{"compound": "cubic SiC (silicon carbide)", "space_group": "F-43m, No. 216", "system": "in tension along [211], other stresses relaxed", "method": "r²SCAN", "d_min(Si–C) at peak stress (neighbor pairs of the unstrained lattice) [Å]": 1.87, "max. Si-C interatomic distance at max. stress (zero-strain neighbor list) [Å]": 2.23}